DFT results

C$_{10}$H$_{20}$MgO$_{12}$ [P$\bar{1}$, no. 2], under 1 GPa pressure by optB88-vdW → calculated lowest direct bandgap 3.166 eV